Computed values

[HSE06] hafnon (HfSiO4), lanthanum substitutional on hafnium: r_min(La–O), charge state q = 0 = 2.28 Å, off-center distance of the La dopant, charge state 0 = 0.01 Å, r_min(La–O), charge state q = -1 = 2.29 Å, off-center distance of the La dopant, charge state -1 = 0.01 Å